Within rev-vdW-DF2, a neutral C$_\text{i}$ center in graphite (C) (P6$_3$/mmc, hexagonal) (36-atom simulation cell) is found to have a net spin magnetisation per cell of 1.959 Bohr magnetons and a maximum site-projected spin moment of 0.157 Bohr magnetons. Al1 Bi2 O6 Sc1 (R3, rhombohedral) was studied in DFT (LDA) (remark: doubtful: it includes the strain energy of another functional's geometry), where its ΔE$_f$ equals -2.55 eV per atom. Within PBE0@PBE, a two-dimensional structure of Hf1 Se6 Sn2 (C2/m, monoclinic) (2L) is found to have a CBM depth below vacuum of 5.08 eV. The (11-20) surface of MgZnSe2 (R3m) (8.3 Å film) was studied in DFT-PBE, where its surface energy per unit area equals 0.36 J/m². Within DFT-HSE06, Al4PAs3 (Amm2) is found to have a calculated energy gap of 2.07 eV. Within DFT-r2SCAN, a neutral V$_\text{Hg}$ center in ordered Cd$_{0.5}$Hg$_{0.5}$S (P$\bar{4}$m2, tetragonal) (32-atom simulation cell) is found to have an average outward relaxation of the first-neighbor shell around the defect of -0.152 Å and a maximum host-atom displacement of 0.176 Å. Within DFT (LDA), the (111) face of Fe3 Ge1 (Pm$\bar{3}$m, cubic) (slab thickness = 6.2 Å) is found to have a maximum site-projected spin moment of 2.421 Bohr magnetons. Within DFT-r2SCAN, the (111) face of diamond-cubic Ge (Fd$\bar{3}$m, cubic) (10.0 Å slab, dangling bonds saturated with H) is found to have an E$_{vac}$ − E$_{VBM}$ of 4.68 eV. A neutral V$_\text{N}$ center (site 3 of 6) in Al1 N3 Sc1 Y1 (Pm, monoclinic) (24-atom simulation cell) was studied in DFT-PBE, where its average outward relaxation of the first-neighbor shell around the defect equals 0.084 Å and its maximum host-atom displacement equals 0.123 Å. The (010) face of Co1 Ge1 Ni1 Si1 (Pmn2$_1$, orthorhombic) (slab thickness = 16.0 Å) was studied in DFT-r2SCAN, where its electron work function equals 4.82 eV. Within r2SCAN+D3(BJ), SnGe2N4 (Imma) (remark: doubtful: it includes the strain energy of another functional's geometry) is found to have a ΔE$_f$ of -0.05 eV per atom. Within DFT (LDA), the (110) face of chalcopyrite CuAlSe$_2$ (slab thickness = 7.9 Å) (remark: doubtful: it includes the strain energy of another functional's geometry) is found to have a surface energy per unit area of 0.58 J/m². The (110) surface of Co2PtNiAl4 (P4/mmm) (6.0 Å film) was studied in DFT-PBEsol, where its mean density of states in a window of roughly ±0.2 eV centred on E$_F$ equals 0.737 states/eV per atom. Ge1 O8 Sn1 Ti2 (Immm, orthorhombic) was studied in MACE-MPA-0 (machine-learned potential), where its ΔE$_f$ equals -2.47 eV per atom. Within DFT-r2SCAN, the (100) face of Al1 Ga1 S3 (C2/m, monoclinic) (slab thickness = 15.1 Å) is found to have an E$_{vac}$ − E$_{VBM}$ of 6.63 eV. Al2 Ga1 In1 N4 (Cm, monoclinic) was studied in DFT-PBE, where its calculated direct band gap equals 1.776 eV. The (100) face of Ga1 In2 P3 (I$\bar{4}$m2, tetragonal) (slab thickness = 4.0 Å) was studied in DFT-r2SCAN (remark: doubtful: it includes the strain energy of another functional's geometry), where its surface energy per unit area equals 0.62 J/m². Within DFT-PBEsol, a vanadium-on-Hf substitution in Au2 Hf1 (I4/mmm, tetragonal) (substitution level 1/9) is found to have a substitution energy of 2.05 eV. A two-dimensional structure of Cr1 P1 Se4 (C2/m, monoclinic) (layer number N = 1) was studied in rev-vdW-DF2 (remark: doubtful: the gap is so narrow that the bands may be crossed or inverted), where its calculated energy gap equals 0.08 eV. Within PBE+D3(BJ), a neutral V$_\text{Te}$ center (site 8 of 8) in ordered W$_{0.75}$Mo$_{0.25}$Te$_2$ (Pm, monoclinic) (24-atom simulation cell) is found to have a mean density of states in a window of roughly ±0.4 eV centred on E$_F$ of 0.359 states/eV per atom. Within DFT-r2SCAN, a Pb$_\text{Sb}$ center in La5 Sb3 (P6$_3$/mcm, hexagonal) (substitution level 1/12) is found to have a mean density of states in a window of roughly ±0.4 eV centred on E$_F$ of 0.954 states/eV per atom. A Sb$_\text{Zn}$ center in As2 Si1 Zn1 (R3m, rhombohedral) (substitution level 1/7) was studied in revPBE (remark: doubtful: it includes the strain energy of another functional's geometry), where its substitution energy equals 1.69 eV. Within RPBE, the (11-20) surface of InGaNAs (P3m1) (5.4 Å film) is found to have an E$_{vac}$ − E$_{VBM}$ of 4.63 eV. The (10$\bar{1}$0) face of wurtzite CdO (P6$_3$mc, hexagonal) (slab thickness = 12.6 Å) was studied in DFT-PBEsol, where its surface energy per unit area equals 0.80 J/m². Experimentally, CdO (Fm-3m) has a mean surface energy of 0.5 J/m² (rough surface enthalpy from heat of dissolution of powder, heat of solution calorimetry). Within DFT-PBEsol, C2 Si1 Ti1 (P6$_3$mc, hexagonal) is found to have a calculated energy gap of 0.98 eV. Within HSE06@PBE, the (100) face of Mg1 O3 Si1 (C2/m, monoclinic) (slab thickness = 18.8 Å) is found to have a calculated energy gap of 6.25 eV. Experimentally, bulk Mg1 O3 Si1 (enstatite, Pbca) has a band gap of 8.8 eV (300 K, normal-incidence specular reflectance). Within DFT-r2SCAN, a Sb$_\text{Si}$ center in Mg2 N4 Si1 Sn1 (I$\bar{4}$, tetragonal) (substitution level 1/4) (remark: doubtful: it includes the strain energy of another functional's geometry) is found to have a substitution energy of 5.58 eV. A Nb$_\text{Mo}$ center in Mo1 Si6 W2 (C222, orthorhombic) (substitution level 1/4) was studied in DFT-r2SCAN, where its substitution energy equals -0.29 eV. Within DFT (LDA), the (11-20) surface of AlB2-type ZrB2 (P6/mmm) (7.9 Å film) is found to have a mean density of states in a window of roughly ±0.2 eV centred on E$_F$ of 0.454 states/eV per atom. The (11$\bar{2}$0) face of As1 In3 P2 (P3m1, trigonal) (slab thickness = 6.4 Å) was studied in PET-MAD-S 1.6 (machine-learned potential), where its surface energy per unit area equals 0.71 J/m². Within DFT (LDA), a two-dimensional structure of S3 Ti1 (P2$_1$/m, monoclinic) (layer number N = 1) is found to have an E$_{vac}$ − E$_{VBM}$ of 5.59 eV. Within DFT-r2SCAN, Bi5 Na2 Sn1 (I4/mmm, tetragonal) is found to have a density ρ of 8.525 g/cm³, a mean nearest-neighbour distance of 3.444 Å, an a-axis lattice constant of 7.027 Å, a length of lattice vector c of 9.544 Å, an average distance between Sn and its 12 nearest neighbours of 3.467 Å and an average distance between Bi and its 12 nearest neighbours of 3.467 Å.